At the r2SCAN+rVV10 level, polar orthorhombic (Pca21) Hf₀.₅Zr₀.₅O₂ with Ti on 6.25% of the cation sites ((001) film, ε_xx = ε_yy = 0%, single SQS cell (Hf₁₅Zr₁₅Ti₂O₆₄)) shows an effective coordination number of O of 3.4 and a mean bond length of O of 2.126 Å. According to r2SCAN+rVV10, bis(ethylcyclopentadienyl)ruthenium adsorbed on a full inhibitor layer of acetylacetone (enol) (bound by Hacac + OH* → C5H7O2* + H2O; 3.3 per nm²), less one molecule per cell, on amorphous HfO2 with 6.7 OH per nm² (1.19 nm² cell) (remark: crowded by its periodic images; one patch of a glass that a learned potential made) has a shortest distance from the molecule's Ru to an inhibitor's H of 3.16 Å, a height of the precursor's Ru above the undisturbed layer's top heavy atom of 1.4 Å and a net Bader charge of the adsorbed molecule of 0.02 e.